Simulation summary

According to DD-PBE0 on HSE06 geometries, zinc substituting for tin (ZnSn) in rutile tin dioxide (charge +2, spin 2, about C2v symmetry, nucleus: Sn with 6 O at 2.00 to 2.16 Å, 2.16 Å from the atom with the most spin, mean of 2 alike) (remark: a lower, rearranged state exists; the isotropic part lacks core polarization) has a Fermi contact term of the ¹¹⁹Sn hyperfine interaction of 37.5 MHz and an anisotropic part (A∥ − a)/2 of the ¹¹⁹Sn hyperfine interaction of 1.54 MHz.